Q: What does derived from the filling of voids (a learned potential's choice of filling) give for Ni7O8 (space group Fm-3m, cubic) (element: Li)?
A: The specific capacity Q at full Li insertion is 49 mAh/g.